crystal	space group	theory	remark	total magnetic moment per atom [μB/atom]
CdMg₂₃Sr₆	#225	r2SCAN meta-GGA	-	0.00
Pb₄SrTe₅	#71	r²SCAN+rVV10	-	0.00
GeAs	Fm-3m	DFT (PBEsol)	-	0.00
O₁₁Ru₂Ti₃	#15	r2SCAN meta-GGA	-	0.00
NiO	#225	r²SCAN+U+rVV10	-	0.00
CaNbO3	Pnma	r2SCAN meta-GGA	the magnetic order is undecided	0.00
As₂Mg₂Pb	#194	r²SCAN+rVV10	-	0.00
MnSb₇	#166	r2SCAN meta-GGA	-	0.52
Ti(NH3)2(CH4)F4·H2O	P1	r²SCAN+rVV10	-	0.00
CsCl-type MgPd	-	r2SCAN meta-GGA	-	0.00
Sc2SnO4	Pnma	B3LYP	-	0.00
GeO₅Pm₂	#14	r2SCAN meta-GGA	4f moments left out	0.00
CdK₂S₂SeSnTe	#9	r²SCANh	-	0.00
CaCl₂PtTe₂	#164	r²SCAN+rVV10	-	0.00
BaFInSb	#129	r²SCAN+rVV10	-	0.00
CaGe₂Zn₂	#139	r2SCAN meta-GGA	-	0.00
STe₃Zn₄	#31	r²SCANh	-	0.00
BeCZn	#216	r2SCAN meta-GGA	-	0.00
AgCuH₄Na₂	#31	HSE06+D3	-	0.00
N₅Sc₃Zr₂	#71	r2SCAN meta-GGA	-	0.00
Al₄N₄OZn	#160	r2SCAN meta-GGA	-	0.00
zinc-blende BP	#216	HSE06 hybrid DFT	-	0.00
AsMgTl	#129	r²SCAN+rVV10	-	0.00
Gd₂O₃	#62	r2SCAN meta-GGA	-	0.00